First-principles data

1. barium tin nitride (BaSnN2) in P4/nmm: DFT (PBEsol) (remark: without LO-TO splitting) maximum zone-center phonon frequency (no LO-TO splitting) 631 cm-1
2. ordered Zr0.75Ti0.25O2 in P-43m, biaxial ε∥ = -0.8%, (001) plane: DFT (r2SCAN) (remark: without LO-TO splitting) maximum zone-center phonon frequency (no LO-TO splitting) 749 cm-1